Calculated properties

Within r2SCAN+rVV10 with the gap of HSE06, with independent particles, rhombohedral CdZnTeSe (R3m, #160) is found to have a maximum principal index of refraction at λ = 1550 nm of 2.64. tetragonal Cd$_2$GeS$_4$ (I$\bar{4}$, #82) was studied in r2SCAN+rVV10 with the gap of HSE06, with independent particles, where its maximum principal index of refraction at λ = 1550 nm equals 2.40. monoclinic Sr$_2$BiTaO$_6$ (C2/m, #12) (gap: HSE06, wavelength: 1550, height: 310) was studied in r2SCAN with the gap of HSE06, with independent particles, where its maximum principal index of refraction at λ = 1550 nm equals 2.20. Within r2SCAN with the gap of HSE06, with independent particles, orthorhombic K$_2$CuAs (Cmcm, #63) is found to have a maximum principal index of refraction at λ = 1550 nm of 2.66. HgGa4P4Se (R3m) was studied in r2SCAN with the gap of HSE06, with independent particles, where its maximum principal index of refraction at λ = 1550 nm equals 3.14. luzonite-type In$_{0.25}$Ga$_{0.75}$N was studied in r2SCAN with the gap of HSE06, with independent particles, where its maximum principal index of refraction at λ = 1550 nm equals 2.36. Mg3ZnTe4 (I-42m) was studied in r2SCAN with the gap of HSE06, with independent particles, where its maximum principal index of refraction at λ = 1550 nm equals 2.39. Within r2SCAN with the gap of HSE06, with independent particles, orthorhombic Mg$_2$HgTe$_3$ (Cmc2$_1$, #36) is found to have a maximum principal index of refraction at λ = 1550 nm of 2.60.